Calculated properties

According to rVV10, a P_{O} center in MoOCl3 (molybdenum oxytrichloride) in C2 (1 in every 6 substituted) has a substitution energy of 4.3 eV.